| formula | space group | theory | energy of formation [eV per atom] | measured |
|---|---|---|---|---|
| NiS | P42/m, no. 84 | DFT (PBE) | -0.33 | NiS (millerite, R3m): formation enthalpy -82 kJ/mol (298.15 K) |
| Si2B2O7 | Cm, no. 8 | r2SCAN meta-GGA | -2.77 | - |
| Gd3C2F | P-3m1, no. 164 | r2SCAN meta-GGA | -1.25 | - |
| NaCuCl2 | R-3m, no. 166 | r²SCAN+rVV10 | -1.29 | - |